PET-OMAD-S (machine-learned potential) run on monoclinic Ag7 Au4 Sb1 in No. 12 finished: ΔEf = -0.02 eV atom⁻¹
SevenNet-0 (machine-learned potential) run on tetragonal Ag1 F2 H4 Sb1 in No. 139 finished: ΔEf = -0.46 eV atom⁻¹
GGA-PBEsol run on orthorhombic As1 Bi3 Na4 Rb8 in No. 44 finished: ΔEf = -0.36 eV atom⁻¹
r²SCAN run on rhombohedral Ir1 Pt2 Sn4 in No. 166 finished: ΔEf = -0.42 eV atom⁻¹
HSE run on AgCu5 in Amm2 (remark: doubtful: it includes the strain energy of another functional's geometry) finished: ΔEf = 0.07 eV atom⁻¹
r²SCAN run on RuCo2Ni2Si10 in I4/mmm finished: ΔEf = -0.39 eV atom⁻¹
GGA-PBEsol run on rhombohedral Au2 Bi1 In2 Sn1 in No. 160 finished: ΔEf = -0.16 eV atom⁻¹
PET-OMAD-S (machine-learned potential) run on Ag2Zn2Sn in P4/mbm finished: ΔEf = 0.00 eV atom⁻¹
LDA run on tetragonal Ba1 I2 Mg1 S2 Sr1 in No. 107 finished: ΔEf = -2.01 eV atom⁻¹
LDA run on monoclinic Ga1 In3 Se2 Te2 in No. 6 (remark: doubtful: it includes the strain energy of another functional's geometry) finished: ΔEf = -0.34 eV atom⁻¹
LDA run on hexagonal Ba3 C3 Ir1 N3 in No. 176 (remark: doubtful: it includes the strain energy of another functional's geometry) finished: ΔEf = -0.81 eV atom⁻¹
r²SCAN run on cubic Mo1 Nb1 W2 in No. 216 finished: ΔEf = -0.09 eV atom⁻¹
rev-vdW-DF2 run on tetragonal Al2 Ba1 Pt2 in No. 129 (remark: doubtful: it includes the strain energy of another functional's geometry) finished: ΔEf = -0.91 eV atom⁻¹
HSE run on rhombohedral Bi3 K1 Mg2 Zn2 in No. 166 (remark: doubtful: it includes the strain energy of another functional's geometry) finished: ΔEf = -0.28 eV atom⁻¹
r²SCAN run on tetragonal In1 N7 Sc6 in No. 139 finished: ΔEf = -1.86 eV atom⁻¹
r²SCAN run on rhombohedral As7 N1 Pt4 in No. 146 (remark: doubtful: it includes the strain energy of another functional's geometry) finished: ΔEf = -0.32 eV atom⁻¹
HSE run on hexagonal Nb3 S4 in No. 176 (remark: doubtful: it includes the strain energy of another functional's geometry) finished: ΔEf = -1.30 eV atom⁻¹
GGA-PBEsol run on rhombohedral Mg1 N1 Y3 in No. 167 finished: ΔEf = -0.79 eV atom⁻¹
HSE run on trigonal As3 Ga1 In3 P1 in No. 156 finished: ΔEf = -0.35 eV atom⁻¹
r²SCAN run on monoclinic Ca2 N5 W2 in No. 12 finished: ΔEf = -0.94 eV atom⁻¹
r2SCAN+rVV10 run on MgTi in P4/nmm finished: ΔEf = 0.03 eV atom⁻¹
GGA-PBEsol run on rhombohedral C4 Cu4 N4 S1 Se3 in No. 160 finished: ΔEf = 0.27 eV atom⁻¹
HSE06+D3(BJ) run on orthorhombic Mo1 Nb1 S4 in No. 59 (remark: doubtful: it includes the strain energy of another functional's geometry) finished: ΔEf = -1.13 eV atom⁻¹
GGA-PBEsol run on orthorhombic Cd1 Cs1 K1 Pb1 in No. 40 finished: ΔEf = -0.16 eV atom⁻¹
SCAN+rVV10 run on tetragonal Nb1 O6 Ta2 in No. 136 (remark: doubtful: it includes the strain energy of another functional's geometry) finished: ΔEf = -2.87 eV atom⁻¹
HSE run on monoclinic Ag2 Ga2 S1 Te3 in No. 5 finished: ΔEf = -0.44 eV atom⁻¹
SevenNet-0+D3(BJ) (machine-learned potential) run on monoclinic Hf2 S4 Se2 Ti1 in No. 12, 2D form, 1 monolayer finished: ΔEf = -1.40 eV atom⁻¹
r²SCAN run on Ag3AuAl2 in Amm2 finished: ΔEf = -0.13 eV atom⁻¹
rVV10 run on orthorhombic Sc1 Se5 in No. 63 finished: ΔEf = -0.58 eV atom⁻¹
r²SCAN run on tetragonal Ge1 Mg1 V1 in No. 129 (remark: doubtful: it includes the strain energy of another functional's geometry) finished: ΔEf = -0.30 eV atom⁻¹
r2SCAN+D3(BJ) run on SiGeS2Se2 in P21 finished: ΔEf = -0.52 eV atom⁻¹
r²SCAN run on cubic Fe1 V2 W1 in No. 225 (remark: doubtful: a missing or small moment may come from starting with too little spin, or none) finished: ΔEf = 0.03 eV atom⁻¹